First-principles data

crystal & space group & method & E_f [eV per atom] \\
\hline
BaZr3O6 & P4/mmm & DFT (PBEsol) & -2.8 \\